Simulation summary

Formula; Space group; Functional; Result
Mg₂OsSi; #194; PBEsol; "e-ph-limited resistivity at 300 K, minimised over current direction 23.51 μΩ-cm; ρ_max/ρ_min over crystal directions 2.09; resistivity due to phonon scattering at 77 K, calculated with Ziman's formula 4.71 μΩ-cm; temperature coefficient of resistivity (TCR) due to electron-phonon scattering at 300 K 0.37 % per K; Drude scattering time τ at 300 K 6.4 fs; ħω_p (PBEsol) 5.17 eV"
PtAu; #194; PBEsol; "e-ph-limited resistivity at 300 K, minimised over current direction 5.71 μΩ-cm; ρ_max/ρ_min over crystal directions 1.02; resistivity due to phonon scattering at 77 K, calculated with Ziman's formula 1.13 μΩ-cm; temperature coefficient of resistivity (TCR) due to electron-phonon scattering at 300 K 0.35 % per K; Drude scattering time τ at 300 K 19.2 fs; ħω_p (PBEsol) 6.67 eV"
NbW; #65; r2SCAN; "e-ph-limited resistivity at 300 K, minimised over current direction 9.19 μΩ-cm; ρ_max/ρ_min over crystal directions 1.84; phonon-limited resistivity at 77 K from the Ziman formula (r2SCAN) 1.58 μΩ-cm; r2SCAN phonon-limited TCR at 300 K 0.37 % per K; τ_Drude (300 K, r2SCAN) 9.4 fs; intraband plasma energy at the r2SCAN level 6.79 eV"
rocksalt YBi; -; r2SCAN; "e-ph-limited resistivity at 300 K, minimised over current direction 26.63 μΩ-cm; ρ_max/ρ_min over crystal directions 1.00; phonon-limited resistivity at 77 K from the Ziman formula (r2SCAN) 4.79 μΩ-cm; r2SCAN phonon-limited TCR at 300 K 0.35 % per K; τ_Drude (300 K, r2SCAN) 42.9 fs; intraband plasma energy at the r2SCAN level 2.07 eV"